Computed values

## δ-MoN (P6₃mc), uniaxial [0001] strain of -1.5%
DFT (PBEsol) results
lattice parameter along the a axis: 5.714 Å
unit-cell edge length c: 5.539 Å
density ρ: 9.327 g/cc
mean distance to the closest neighbouring atom: 2.126 Å
d_min(Mo–first shell): 2.113 Å
first-shell Mo bond distance (max.): 2.192 Å
expt.: unstrained MoN (hexagonal): density = 9.2 g/cm³ (298 K); unstrained MoN (hexagonal, P63mc): a = 5.725, c = 5.608 Å (superstructure cell with doubled axes)

## ordered In₀.₈Ga₀.₂N (Imm2)
PET-OMAD-S (machine-learned potential) results
lowest q = 0 optical phonon frequency ν_opt (minus sign if imaginary): 75.10 cm^-1

## zinc-blende ScN
r2SCAN meta-GGA results
electron effective mass m*: 0.85 m_e

## GeSSe, ultrathin sheet
r2SCAN+rVV10 results
remark: doubtful: it includes the strain energy of another functional's geometry
E_form: -0.17 eV per atom

## HfTa₄C₅ (R3̄m)
PET-OMAD-S (machine-learned potential) results
shear modulus (VRH average): 166.7 GPa
Young's modulus E in the Hill approximation: 420.0 GPa
elastic stiffness constant C11: 502.8 GPa
elastic stiffness constant C12: 162.7 GPa
elastic stiffness constant C13: 210.3 GPa
elastic stiffness constant C33: 451.2 GPa
expt.: HfTa4C5 (Fm-3m): Young's modulus = 459 GPa (ceramic, hot-pressed, 6.6% porosity)

## ordered Ge₀.₅Si₂.₅N₄ (Pm), +2.25% equibiaxial strain in (001)
GFN1-xTB (tight binding) results
calculated Eg^dir: 3.853 eV

## RuCoPdNi (Pmmm), -3% biaxial strain in the (001) plane
DFT (PBE) results
DOS within ~0.2 eV of EF: 1.390 states/eV per atom
degree of spin polarisation around EF: -7.54 %
highest spin magnetic moment among all atomic sites: 1.733 μB
⟨σ∥⟩ (tension positive): -10.35 GPa

## Zr3HfO8 (P4/mmm), at 1.5 GPa
PBE+rVV10L results
electron effective mass m*: 0.83 m_e

## Na₂MgGeO₄ (Pmm2)
MACE-MPA-0 (machine-learned potential) results
lowest q = 0 optical phonon frequency ν_opt (minus sign if imaginary): -287.2 cm^-1

## W₃MoS₄Se₄ (P3m1), uniaxial [11̄00] strain of -1.2%
PBE+D3(BJ) results
remark: doubtful
electron effective mass m*: 0.54 m_e

## TaNbO5 (Pm), +2% biaxial strain in the (010) plane
DFT (PBE) results
remark: doubtful
hole conductivity effective mass (directional harmonic mean): 2.191 m_e

## ordered WS₁.₂₅Se₀.₇₅ (Cm), Cm-ordered, unlike-pair fraction 50%
PBE+D3(BJ) results
calculated Eg^dir: 1.328 eV